Q: What does ωB97X-D3(BJ) give for the reactant complex of the gas-phase oxidative addition RhCp + NH3 → RhH(NH2)Cp (spin triplet)?
A: The ΔS with respect to the free reactants at 298 K and 1 bar is -108.4 J/(mol K), the net Hirshfeld charge on the first reactant moiety is -0.20 e and the net spin population on the first reactant fragment is 1.94.